Computed values

formula  system  method  remark  log10 of the equilibrium fractional coverage by the intact molecule, ignoring reactions (250 °C)
amorphous SiO$_{2}$ with 4.1 OH per 100 Å² of surface  Mo(CO)6 adsorbed on a full inhibitor layer of acetic acid (bound by AcOH + OH* → C2H3O2* + H2O; 3.4 per nm²), less one molecule per cell,, cell footprint 1.45 nm², gas pressure set to 10 Pa  transition-state theory on r²SCAN+rVV10  not checked against measurements; one patch of a glass that a learned potential made; the slab has a lower form; with estimated vibrations  -7.1